Calculated properties

| Compound | Space group | System | observed | Functional | Remark | Result |
|---|---|---|---|---|---|---|
| erbium monosulfide | #216 | -2.25% biaxial strain in the (001) plane | - | PET-OMat-S (machine-learned potential) | - | energy relative to the unstrained structure 6.131 meV/atom; mean in-plane stress (negative in compression) -1.482 GPa |
| Ag2 Mo1 O6 Re1 | #148 | - | - | MACE-MPA-0 (machine-learned potential) | - | volume per atom 12.3 A^3/atom |
| zinc-blende cadmium monoxide | - | +2% biaxial strain in the (110) plane | - | MACE-MPA-0 (machine-learned potential) | - | energy relative to the unstrained structure 4.838 meV/atom; mean in-plane stress (negative in compression) 2.332 GPa |
| Mo1 N2 O2 Ti1 | #12 | +1% biaxial strain in the (010) plane | - | DFT-PBEsol | - | length of lattice vector a 12.82 Å; b 3.699 Å; unit-cell parameter c 6.659 Å; density 4.487 g/cm3; mean nearest-neighbour distance 1.846 Å; d_min(O–first shell) 1.811 Å |
| N2 Nb1 Zr1 | #123 | - | - | rVV10 | - | volume per atom 11.7 A^3/atom |
| Cu1 Zr1 | #63 | - | - | rev-vdW-DF2 | - | volume per atom 17.5 A^3/atom |
| Al3 In2 N1 P4 | #160 | at 6 GPa | - | DFT-PBEsol | - | length of lattice vector a 3.746 Å; unit-cell parameter c 46.77 Å; density 3.931 g/cm3; mean nearest-neighbour distance 2.239 Å; d_min(Al–first shell) 1.865 Å; longest Al bond length in the first coordination shell 2.314 Å |
| ZrF4 | Ccce | at 6 GPa | - | HSE06@PBE | - | computed minimum vertical band gap 8.413 eV |
| Hf2 O8 Ti1 Zr1 | #25 | - | - | SevenNet-0 (machine-learned potential) | - | E_f -3.31 eV atom⁻¹ |
| lead zirconium oxide | #99 | on the lattice of PbTiO3 | - | DFT (LDA) | - | reciprocal of the direction-averaged inverse hole effective mass 0.407 mₑ |
| Ti3Hf2C2N3 | Cm | -3% biaxial strain in the (010) plane | - | SevenNet-0 (machine-learned potential) | - | volume per atom 10.4 A^3/atom |
| N6 Ta5 W1 | #146 | at 6 GPa | - | DFT-PBEsol | - | volume per atom 12.3 A^3/atom |
| Ga1 Sn1 Te2 | #123 | - | - | DFT-PBEsol | - | volume per atom 28.0 A^3/atom |
| Pb1 S2 Sn1 | #31 | - | Pb1 S2 Sn1 (teallite, Pnma): density 6.57 g/cm³ (calculated from X-ray cell) | rev-vdW-DF2 | - | density 6.361 g/cm3; mean nearest-neighbour distance 2.691 Å |
| Mo1 Sn1 Te4 | #10 | - | - | DFT (LDA) | - | E_f -0.05 eV atom⁻¹ |
| α-SnO | P4/nmm | - | band gap 0.7 eV (indirect, optical absorption) | rev-vdW-DF2 | doubtful: so small a gap may close between the k-points | computed band-gap energy 0.09 eV |